crystal, case, functional, remark, result
gaseous TaCl, name: tantalum monochloride, binary-encounter-Bethe (BEB) theory on Hartree-Fock orbitals with an ωB97M-V threshold, not checked against measurements; its ionization threshold is unsure; Hartree-Fock's electronic state may differ from DFT's; a ground state's spin is unsure, peak value of the total electron ionisation cross-section Q_ion 8.63 Å²; energy of the electron-impact ionisation cross-section maximum 60 eV
gaseous GeCl2(OiPr), name: dichloro(isopropoxo)germanium, binary-encounter-Bethe (BEB) theory on Hartree-Fock orbitals with an ωB97M-V threshold, not checked against measurements, peak value of the total electron ionisation cross-section Q_ion 17.7 Å²; energy of the electron-impact ionisation cross-section maximum 76 eV
gaseous S2F10, name: disulfur decafluoride, binary-encounter-Bethe (BEB) theory on Hartree-Fock orbitals with an ωB97M-V threshold, its ionization threshold is unsure, peak value of the total electron ionisation cross-section Q_ion 13.2 Å²
gaseous InMe2, name: dimethylindium, binary-encounter-Bethe (BEB) theory on Hartree-Fock orbitals with an ωB97M-V threshold, not checked against measurements, peak value of the total electron ionisation cross-section Q_ion 10.7 Å²; energy of the electron-impact ionisation cross-section maximum 70 eV
gaseous GeH2(thf), name: dihydrido(tetrahydrofuran)germanium, binary-encounter-Bethe (BEB) theory on Hartree-Fock orbitals with an ωB97M-V threshold, not checked against measurements, peak value of the total electron ionisation cross-section Q_ion 15.7 Å²; energy of the electron-impact ionisation cross-section maximum 70 eV
gaseous B(CF3)2, name: bis(trifluoromethyl)boron, binary-encounter-Bethe (BEB) theory on Hartree-Fock orbitals with an ωB97M-V threshold, not checked against measurements, peak value of the total electron ionisation cross-section Q_ion 9.61 Å²; energy of the electron-impact ionisation cross-section maximum 120 eV
gaseous MnS, name: manganese monosulfide, binary-encounter-Bethe (BEB) theory on Hartree-Fock orbitals with an ωB97M-V threshold, not checked against measurements; its ionization threshold is unsure; Hartree-Fock's electronic state may differ from DFT's, peak value of the total electron ionisation cross-section Q_ion 8.36 Å²; energy of the electron-impact ionisation cross-section maximum 54 eV
gaseous Al(nBu)Cl2, name: butyldichloroaluminium, binary-encounter-Bethe (BEB) theory on Hartree-Fock orbitals with an ωB97M-V threshold, not checked against measurements, peak value of the total electron ionisation cross-section Q_ion 18.9 Å²; energy of the electron-impact ionisation cross-section maximum 72 eV